Computed values

Al₂SnSe (aluminum tin selenide) in I4̄2d by PET-MAD-S 1.6 (machine-learned potential) → Hill shear modulus 25.51 GPa, Hill-averaged Young's modulus 65.67 GPa, C11 70.97 GPa, C12 41.86 GPa, C13 39.44 GPa, C33 79.97 GPa
half-Heusler PdTiGe by PET-OMat-S (machine-learned potential) → Hill shear modulus 55.47 GPa, Hill-averaged Young's modulus 146.3 GPa, C11 181.3 GPa, C12 111.7 GPa, C44 75.84 GPa, Hill-averaged Poisson ratio 0.319
barium hexafluorogermanate in R3̄ by PET-MAD-S 1.6 (machine-learned potential) → Hill shear modulus 7.91 GPa, Hill-averaged Young's modulus 21.04 GPa, C11 38.24 GPa, C12 14.67 GPa, C13 9.15 GPa, C33 43.33 GPa
BaLuPd₂P₂ (barium lutetium palladium phosphide) in P3̄m1 by PET-OMat-S (machine-learned potential) → Hill shear modulus 31.18 GPa, Hill-averaged Young's modulus 83.55 GPa, C11 151.1 GPa, C12 96.51 GPa, C13 52.02 GPa, C33 108.9 GPa
GaAl₅Sb₆ (gallium aluminum antimonide) in C222 by r2SCAN → Hill shear modulus 32.62 GPa, Hill-averaged Young's modulus 81.83 GPa, Hill-averaged Poisson ratio 0.254, Vickers hardness (empirical model) 4.925 GPa, isotropic aggregate VP 4.746 km s⁻¹
ordered InP₀.₂₅Sb₀.₇₅ in R3m by PET-OMAD-S (machine-learned potential) → Hill shear modulus 20.60 GPa, Hill-averaged Young's modulus 53.65 GPa, C11 75.49 GPa, C12 29.49 GPa, C13 28.32 GPa, C33 83.99 GPa
Cs4KCuO2S in P4/mmm by MACE-MPA-0+D3(BJ) (machine-learned potential) → Hill shear modulus 9.34 GPa, Hill-averaged Young's modulus 24.81 GPa, C11 45.01 GPa, C12 11.11 GPa, C13 12.01 GPa, C33 57.78 GPa
Pd₂K₄S₃O₃ in Cm by SevenNet-l3i5 (machine-learned potential) → Hill shear modulus 14.96 GPa, Hill-averaged Young's modulus 39.88 GPa, maximum zone-centre phonon frequency ω_max of the modelled cell 428.0 cm⁻¹, mixing energy relative to K₂PdO₃ and K₂PdS₃ in the C2/m structure 68.84 meV per atom, Hill-averaged Poisson ratio 0.333, isotropic aggregate VP 4.118 km s⁻¹